{"formula": "amorphous oxide with a metal composition of In:Ga:Zn = 1:4:1", "case": "O atom (neighbours Ga at 1.99 Å (which has 5 O), Ga at 2.00 Å (5 O), In at 2.11 Å (5 O)), quenched structure 8, no defects, broadening of 1 eV, energy axis shifted so the ZnO peak matches experiment", "xc": "r²SCAN with half a core hole", "remark": "not checked against measurements; a learned potential made the glass", "peak cross-section of the O K-edge absorption (1st of 3 peaks) [Mb]": 1.06, "peak cross-section of the O K-edge absorption (2nd of 3 peaks) [Mb]": 1.02, "peak cross-section of the O K-edge absorption (3rd of 3 peaks) [Mb]": 0.65}
{"formula": "vitreous Nb2O5", "case": "reaction Nb-O + H2S → Nb-SH + H-O of one molecule with one Nb-O bond, mean value for 3 representative bonds", "xc": "rev-vdW-DF2 on r²SCAN+rVV10 geometries", "remark": "the same calculation in r2SCAN+rVV10 missed its lab check on reaction energies; a learned potential made the glass; the search is unsure in glasses with a metal; many such bonds gave no path; at some sites the attacked bond doesn't fully break", "reaction energy (from the free gas and the empty glass, negative if favourable) [eV]": 0.55}